Computed values

Calculations on a surface N atom (bonded to 3 Al, and to Ta of the adsorbate; 0.1 Å above the adsorbate-free surface's top heavy atom) beside reacted TaCl5 (split into Cl4Ta (on Al and N) and Cl (on Al)) on clean AlN(10$\bar{1}$0) slab (1.08 nm⁻² coverage) with r2SCAN+rVV10 (remark: other products may be lower) yield a minimum bond distance r$_{min}$(N–Al) of 1.90 Å, a max. N-Al bond distance of 1.97 Å and a N–Ta bond length to the adsorbate of 2.07 Å.